Ag2HgSiS4 (Pmn21), mercury-on-silver antisite by HSE06 hybrid DFT => (+1/0) donor level above the valence band 1.64 eV, (+1/0) donor level below the conduction band 0.02 eV
InGaZnO4 (P2/m), vacancy of Ga next to interstitial H, an ordered alloy by HSE06 hybrid DFT (remark: the host may rearrange around v_Ga–H_i(+1)) => net spin moment at charge +1 1 Bohr magnetons
Lu2WO6 (P212121), native oxygen interstitial by HSE06 hybrid DFT => (+2/+1) double donor level above the valence band 1.45 eV, (+2/+1) double donor level below the conduction band 3.52 eV, (+1/0) donor level above the valence band 1.52 eV, (+1/0) donor level below the conduction band 3.45 eV, (0/−2) transition level above the valence band 2.75 eV, (0/−2) transition level below the conduction band 2.21 eV
SnO (P4/nmm), S migration by the vacancy mechanism, tetragonal, on O's site, paired with a vacancy of O, charge 0 by r2SCAN meta-GGA (remark: The lowest form's or the saddle's largest moves, in the smaller cell and then in HSE06, add up to over 0.8 Å, so HSE06's value is less sure) => E_mig within the (0 0 1) plane 1.34 eV, highest saddle-point energy for solute jumps 0.84 eV, upper-bound migration barrier for 3D percolation 2.77 eV